Simulation summary

tetragonal YV2Al4 (space group I4/mmm) (in the unit cell of YNb2Al4) was studied in HSE, where its calculated energy band gap equals 0.00 eV.
Within HSE, monoclinic Ba2Ga2O5 (space group C2/m) is found to have a calculated energy band gap of 4.53 eV.
Within HSE, hexagonal NaBC (space group P-6m2) is found to have a calculated energy band gap of 0.97 eV.
Within HSE, tetragonal Y3HfCu2 (space group P4/mmm) is found to have a calculated energy band gap of 0.00 eV.
Within MS-PBEl, MgTiN2 (space group R-3m) (at 1.5 GPa) is found to have a calculated energy band gap of 0.61 eV.
rhombohedral BeCdZn2S4 (space group R3m) was studied in DSH, where its calculated energy band gap equals 3.41 eV.
orthorhombic TiMoGe4 (space group F222) was studied in HSE, where its calculated energy band gap equals 0.00 eV.
When ZnAs2 (P21/c) is measured, the band gap is 0.9 eV (298 K). orthorhombic ZnAs2 (space group Pna21) was studied in HSE, where its calculated energy band gap equals 1.70 eV.
hexagonal YAu2Ga3 (space group P6/mmm) was studied in HSE, where its calculated energy band gap equals 0.00 eV.
Within PBEsol+D3(BJ), triclinic ordered Ga2Te1.5Se1.5 (space group P1) is found to have a calculated energy band gap of 0.91 eV.
Within r²SCAN, monoclinic FeRu2Co3Ga6 (space group C2/m) is found to have a calculated energy band gap of 0.00 eV.
Within HSE, tetragonal Ba2MgS2Br2 (space group I4/mmm) is found to have a calculated energy band gap of 3.40 eV.
Within revPBE0+SOC, monoclinic Ga4TeSeS2 (space group Cm) is found to have a calculated energy band gap of 2.43 eV.
Within PBEsol+DMFT, tetragonal BaMnGa2Ge (space group P4/mmm) ((100) biaxial strain, ε = -1.2%) is found to have a calculated energy band gap of 0.00 eV.
tetragonal BeCd2Hg2Se5 (space group I-4m2) was studied in HSE, where its calculated energy band gap equals 0.90 eV.
Within HSE, Cu2TiTe3 (space group Imm2) is found to have a calculated energy band gap of 1.02 eV.